Simulation summary

DFT-LDA run on Si3GeSn2 in I-4m2, at 3 GPa finished: calculated direct gap E_g,dir = 0.343 eV